{"formula": "cubic In2O3", "case": "vacancy–nitrogen defect pair (V_O–N_O), in the energetically most favorable arrangement on its migration route", "xc": "PBEsol", "remark": "a rival form or path lies close; not checked against measurements", "lowest principal value of the defect elastic dipole, q = +1, Fermi energy at the valence-band maximum (expansion positive) [eV]": 2.6, "middle of the three eigenvalues of the elastic dipole P, charge state q = +1, Fermi level pinned at the VBM, P > 0 for expansion [eV]": 4.1, "largest eigenvalue of the defect force-dipole tensor at charge +1, with the Fermi level at the valence band edge (positive when the defect expands the lattice) [eV]": 5.9}
{"formula": "β-Si3N4(0001) with 6.0 NH2/nm² and 6.0 NH/nm²", "case": "band of the antisymmetric Mo-F stretch of F bonded to Mo (mixed with the motion of the slab's own bonds; the higher in wavenumber of 2 such; 2 modes per cell) at the reacting site after the step N-MoF5* + NH3 → N-MoF4(NH2)* + HF (earlier: MoF6 binds at N-H and loses F as HF; one surface proton had also moved), 1.5 nm² surface cell", "xc": "PBEsol", "remark": "not checked against measurements; the product may have lower forms; less sure, as it couples to atoms that were held; rough, from few k-points", "total in-plane IR intensity per cell (both components added) [km/mol]": 200}
{"formula": "second transition state in the aqueous cleavage of the Sn-O bond of Sn(CH3)(OH)2-OSn(OH)2CH3 (a cluster model of a tin-oxo resist) by NH3", "case": "3 further explicit waters, etchant at 1 mol/L, a path on which the metal first binds the new group; at this point: 2 H transfers", "xc": "ωB97M-V/SMD//B3LYP-D4", "Wiberg bond index of the Sn–O bond to the leaving group": 0.41, "IAO charge on the central Sn atom [e]": 1.83, "q_IAO(leaving O) [e]": -0.92}
{"formula": "hydrogenated amorphous SiC with 42 atomic percent hydrogen (simulated as Si40C44H60)", "case": "one CO molecule, static geometry at the minimum-energy site of one simulation cell, centre 2.08 Å from the closest atom of the guest-free glass, closest contact C···H = 2.01 Å", "xc": "r2SCAN+rVV10", "remark": "the glass is a bond-switching model; for the intact gas, which may also react with the glass", "highest harmonic eigenfrequency of the guest with the glass immobilised [cm⁻¹]": 2130, "2nd highest harmonic frequency from the guest-only partial Hessian [cm⁻¹]": 310, "rigid-host harmonic frequency ω of guest mode 3 (in descending order of frequency) [cm⁻¹]": 200, "4th highest harmonic eigenfrequency of the guest with the glass immobilised [cm⁻¹]": 160, "5th highest harmonic eigenfrequency of the guest with the glass immobilised [cm⁻¹]": 100, "6th highest harmonic eigenfrequency of the guest with the glass immobilised [cm⁻¹]": 90}
{"formula": "gas-phase dissociation MoO2Cl(NMe2)⁻ → MoO2Cl⁻ + NMe2", "xc": "ωB97M-V//ωB97X-D3(BJ)", "remark": "not checked against measurements; a ground state's spin is unsure", "dissociation energy at 0 K [eV]": 2.77}
{"formula": "bare cobalt(0001) versus amorphous SiO2, OH coverage 4.1 nm⁻²", "case": "initial uptake of Hf(NO3)4 with no inhibitor, partial pressure of the precursor: 10 Pa", "xc": "transition-state theory on r2SCAN+rVV10 (no better than guessing on published processes)", "remark": "this method missed its lab check on sticking probabilities; first steps on ideal surfaces, not a film's selectivity; one patch of a glass that a learned potential made; the slab has a lower form; this approach missed its lab check on selectivity; uptake on Co(0001) may be too high", "log10[uptake rate on Co(0001) / uptake rate on SiO2] at 250 °C": 2.6, "log10[uptake rate on Co(0001) / uptake rate on SiO2] at 350 °C": 3.2}
{"formula": "gas-phase reaction AlMe2(nPr) → AlHMe2 + propene", "xc": "ωB97M-V//PBE0-D3(BJ)", "remark": "not checked against measurements", "reaction enthalpy at 298 K [kJ/mol]": 111.3, "reaction free energy at 298 K and 1 bar [kJ/mol]": 65, "reaction free energy at 500 K and 1 bar [kJ/mol]": 31, "reaction free energy at 700 K and 1 bar [kJ/mol]": -2}
{"formula": "non-crystalline In-Ga oxide of metal composition In:Ga = 1:2", "case": "Ga atom (bonded to 5 O; 2.96 Å from the defect) at interstitial H (charge +1; as a hydroxyl; nearest metals Ga at 2.4 Å, Ga at 2.4 Å, Ga at 2.7 Å, Ga at 2.8 Å and Ga at 3.0 Å)", "xc": "r2SCAN", "remark": "such values missed their lab check; a learned potential made the glass; includes a lasting rearrangement of the glass", "NQCC C_Q for Ga-71 [MHz]": 21.7, "EFG asymmetry parameter η": 0.53}
{"formula": "H-terminated Ge(110) (one H per surface Ge atom)", "case": "etch step (*Ge)(*GeH)2GeH + HF(g) + H2O(g) → (*Ge)(*GeH)GeHF + *GeH2 + H2O(g) (HF breaking the Ge-Ge chain bond, with H2O as the proton's relay), cell area 1.36 nm²", "xc": "HSE06-D3(BJ)//r2SCAN+rVV10 with a ωB97M-V cluster correction", "remark": "not checked against measurements", "total binding energy of the two coadsorbed reactants relative to the free molecules and surface (negative if bound) [eV]": -0.64, "reaction energy ΔEr (free reactants → free products) [eV]": 0.54, "final-state energy relative to the separated reactants (products still adsorbed) [eV]": 0.25, "desorption energy of the gas-phase product [eV]": 0.29}
{"formula": "Be-doped Pbcn HfO2 (6.25 cat.% Be) with compensating O vacancies on 3.12% of O sites", "case": "no applied stress, one SQS realization with cell contents Hf30Be2O62", "xc": "r2SCAN+rVV10", "Q_Bader(Be), mean [e]": 1.76, "Q_Bader(Hf), mean [e]": 2.73, "Q_Bader(O), mean [e]": -1.38}
{"formula": "Cl-covered Si(001)-2×1, strained by +1.5% in its plane", "case": "reaction Sn (second layer) + Si (top layer) → Sn (top layer) + Si (second layer) (direct exchange between the top two layers; the two bonded atoms swap places directly, with no adatom or vacancy to help), 2.44 nm² cell", "xc": "RPBE//r2SCAN+rVV10", "remark": "not checked against measurements", "ΔE_rxn [eV]": -0.02}
{"formula": "Ti(CH3)2Cp2 adsorbed on Al-terminated Al3Ti(110) precovered with 2.7 CH3CH(CH2)CH3 per nm²", "case": "supercell area of 1.87 nm²", "xc": "r2SCAN+rVV10//rev-vdW-DF2", "remark": "the same calculation in rev-vdW-DF2 missed its lab check on clean surfaces; the program warned about an electronic state; an adsorbed state may be short-lived; it may split as it lands", "adsorbate binding energy (negative = attractive) [eV]": -1.03}
{"formula": "Ca-doped monoclinic Hf0.5Zr0.5O2 (P21/c) with Ca on 6.25% of cation sites and charge-compensating vacancies on 3.12% of O sites", "case": "on a (111) polar-phase template at 0% epitaxial strain, in its own energetically favored orientation, one Hf15Zr15Ca2O62 quasirandom configuration", "xc": "r2SCAN", "remark": "not checked against measurements; the monoclinic phase is strongly distorted", "shortest axis of the pseudocubic unit cell [Å]": 5.105, "length of the middle pseudocubic axis [Å]": 5.191, "longest pseudocubic lattice constant [Å]": 5.417}
{"formula": "gaseous AlMe2Cl(py)", "case": "py: pyridine", "xc": "PBE0-D3(BJ)", "d(Al-C), centre to ligand [Å]": 1.963, "d(Al-Cl), centre to ligand [Å]": 2.168, "d(Al-N), centre to ligand [Å]": 2.036, "intrinsic atomic orbital charge on the central Al [e]": 1.04, "Q_Bader of the central Al [e]": 2.37}
{"formula": "CO2 on (1×1)-H/Ru(0001), H at fcc sites", "case": "coverage 0.99 × 10¹⁴ cm⁻², molecular state", "xc": "vdW-DF2", "remark": "not checked against measurements", "electronic adsorption energy ΔE_ads, exothermic negative [eV]": -0.16}
{"formula": "(Hf_WV_Se) pair in suspended monolayer 2H-WSe2", "xc": "r2SCAN+rVV10", "remark": "such values missed their lab check", "transition level ε(1+/0) measured from the VBM [eV]": -0.24, "transition level ε(1+/0) measured down from the CBM [eV]": 1.94, "ε(+1/0) vs. vacuum [eV]": -5.58, "transition level ε(0/1-) measured from the VBM [eV]": 0.52, "transition level ε(0/1-) measured down from the CBM [eV]": 1.18, "ε(0/-1) vs. vacuum [eV]": -4.82}
{"formula": "the gas-phase ion-pair formation e⁻ + YCl2(NCO) → YCl2⁺ + NCO⁻ + e⁻", "xc": "ωB97M-V//ωB97X-D3(BJ)", "remark": "not checked against measurements", "thermochemical onset at 0 K [eV]": 8.41}
{"formula": "orthorhombic AuGeNa", "sg": "Imm2, orthorhombic", "case": "relaxed using the r2SCAN functional, a the shortest axis and c the longest", "xc": "PBEsol", "ρ₀λ product along a (constant mean free path approximation) [×10⁻¹⁶ Ω m²]": 13.0, "ρλ along the b axis at constant λ [×10⁻¹⁶ Ω m²]": 34.9, "resistivity–mean free path product for transport along c, constant-λ approximation [×10⁻¹⁶ Ω m²]": 19.2, "ρ0λ from the directionally averaged conductivity in the constant-mean-free-path approximation [×10⁻¹⁶ Ω m²]": 19.0}
{"formula": "0.463 at.% Bi-substituted Si (Fd-3m, impurity density 2.3×10²⁰ cm⁻³)", "case": "periodic neutral impurities, r2SCAN lattice of the undoped host, spin-orbit coupling neglected", "xc": "LAK on r2SCAN geometries", "remark": "not checked against measurements", "ΔE_VBM (doped minus undoped, host cores aligned) [eV]": -0.008, "valence-band-edge spectral weight after doping [%]": 100, "percentage contribution of bismuth to the valence band maximum (VBM) [%]": 0.8, "energy shift of the bottom of the conduction band on doping, with the cores of the host atoms lined up [eV]": -0.034, "unfolded weight at the conduction band edge Ec [%]": 96, "Bi contribution to the conduction band minimum [%]": 2.7}
{"formula": "rutile SnO2", "sg": "P42/mnm", "case": "C on Sn's site, neutral, C relaxed off the site, like an interstitial beside a vacancy, 1e20 defects/cm³, averaged over directions", "xc": "PBEsol (partly with r2SCAN force constants) + T-matrix and Boltzmann transport", "remark": "the same calculation in r2SCAN missed its lab check", "lattice thermal conductivity κL at room temperature for a boundary mean free path of 20 nm [W m-1 K-1]": 7.48, "lattice thermal conductivity κL at room temperature for a boundary mean free path of 100 nm [W m-1 K-1]": 11.2, "lattice thermal conductivity κL at room temperature for a boundary mean free path of 1000 nm [W m-1 K-1]": 15.6}
{"formula": "orthorhombic N2OSi2", "sg": "Cmc21, orthorhombic", "case": "vacancy on the oxygen sublattice (V_O), charge -1, spin 1/2, about C1 symmetry, nucleus: N with 3 Si at 1.71 to 1.84 Å, 1.84 Å from the atom with the most spin", "xc": "HSE06", "principal component of A(¹⁴N) with the smallest absolute value [MHz]": 28.1, "nitrogen-14 hyperfine interaction tensor eigenvalue with the middle absolute value [MHz]": 28.3, "A(¹⁴N) principal value (largest in magnitude) [MHz]": 31.8, "core-polarization correction to the ¹⁴N Fermi-contact hyperfine coupling [MHz]": -0.59}
{"formula": "Ta3N5", "sg": "Cmcm", "case": "interstitial Zn", "xc": "r2SCAN with HSE06 band edges + a hydrogenic model with r2SCAN's band mass", "remark": "a lower state may be missing", "transition level ε(2+/1+) measured from the VBM [eV]": 2.26, "transition level ε(2+/1+) measured down from the CBM [eV]": 0.01, "transition level ε(1+/0) measured from the VBM [eV]": 2.27, "transition level ε(1+/0) measured down from the CBM [eV]": 0.00}
{"formula": "Si(OEt)4 adsorbed on a free sheet of graphene", "case": "coverage 0.77 × 10¹⁴ cm⁻², molecular state", "xc": "RPBE-D3//r2SCAN+rVV10", "remark": "not checked against measurements", "electronic adsorption energy ΔE_ads, exothermic negative [eV]": -0.72}
{"formula": "a-In–Ga–Zn–O with cation ratio In:Ga:Zn = 1:3:2", "case": "O atom (bonded to 1 In, 1 Ga and 1 Zn; 3.21 Å from the defect) (the lower in coupling of 2 such) at an O vacancy (charge +2; the missing O was bonded to 2 Ga and 1 Zn; nearest metals Ga at 2.3 Å, Zn at 2.7 Å, Ga at 3.2 Å, Ga at 3.4 Å and Zn at 3.5 Å)", "xc": "r2SCAN", "remark": "such values missed their lab check; a learned potential made the glass", "¹⁷O quadrupolar coupling constant C_Q [MHz]": 4.20, "EFG asymmetry parameter η": 0.50}
{"formula": "cubic CoSi2", "sg": "Fm-3m, cubic", "case": "cobalt on the silicon site (Co_Si)", "xc": "r2SCAN", "Ω_rel (supercell size: 96 sites) [Å3]": 0.3, "QTAIM charge of the Co antisite atom [e]": 0.26, "m_Co (antisite) [Bohr magnetons]": 1.73}
{"formula": "2-atom iridium nucleus on clean TiN(111) (Ti-terminated)", "case": "lowest-energy isomer identified, without surface reaction", "xc": "r2SCAN+rVV10", "remark": "this method missed its lab check; the program warned about an electronic state; the slab's magnetism may be an artefact", "energy gain per atom on clustering of isolated adatoms (positive if clustering is favorable) [eV]": 0.03, "detachment energy of one atom to an isolated adatom [eV]": 0.06}
{"formula": "monoclinic (P21/c) Hf0.5Zr0.5O2 with Sc on 6.25% of the cation sites and compensating vacancies on 1.56% of the O sites", "case": "clamped to the polar phase's (001) plane at +1% biaxial strain, in its own lowest orientation, one quasi-random Hf15Zr15Sc2O63 cell", "xc": "r2SCAN", "remark": "not checked against measurements", "energy relative to the polar orthorhombic Pca2_1 film [meV per formula unit]": -49.6}
{"formula": "Co(iPr-amd)2 adsorbed on Co(0001)", "case": "iPr-amd: N,N'-diisopropylacetamidinate", "xc": "r2SCAN+rVV10//rev-vdW-DF2", "remark": "the same calculation in rev-vdW-DF2 missed its lab check; may be bound too weakly, as this method favours another spin", "adsorbate binding energy (negative = attractive) [eV]": -3.11, "E_f (vs. Co(s), CH4(g), NH3(g), H2(g)) [eV]": 13.47}
{"formula": "reaction of AlCl3 with HCOOH to form Al(HCOO)Cl2 and HCl in the gas phase", "xc": "ωB97X-D3(BJ)", "298 K reaction entropy at 1 bar [J/(mol K)]": -27.5, "zero-point energy correction to the reaction enthalpy [kJ/mol]": -9.4}
{"formula": "a-In–Ga–Zn–O with cation ratio In:Ga:Zn = 1:3:6", "case": "O atom (bonded to 1 In and 3 Zn; 3.07 Å from the defect) at an O vacancy (charge 0; the missing O was bonded to 1 In, 1 Ga and 1 Zn; nearest metals Ga at 1.7 Å, In at 1.8 Å, Zn at 2.5 Å, Zn at 3.3 Å and Zn at 3.5 Å)", "xc": "r2SCAN", "remark": "such values missed their lab check; a learned potential made the glass", "¹⁷O quadrupolar coupling constant C_Q [MHz]": -2.40, "EFG asymmetry parameter η": 0.55}
{"formula": "Cu2O(100) model of the Cu native oxide, with 5.6 bridging OH sites per nm²", "case": "reaction O-H* + MoCl5 → O-MoCl4* + HCl, surface cell area 1.43 nm²", "xc": "r2SCAN+rVV10", "remark": "not checked against measurements", "energy change of reaction from isolated reactants to adsorbed products [eV]": -2.77, "net reaction energy with reactants and products at infinite separation [eV]": -2.29, "product desorption energy [eV]": 0.49}
{"formula": "the gas-phase dissociative ionization e⁻ + GaMe(SMe) → GaMe⁺ + SMe + 2 e⁻", "xc": "CCSD(T)//ωB97X-D3(BJ)", "remark": "not checked against measurements", "thermochemical onset at 0 K [eV]": 9.67}